Calculated properties

- Hg2SeS (space group P2_1/m): DSH theoretical VBM–CBM gap 2.21 eV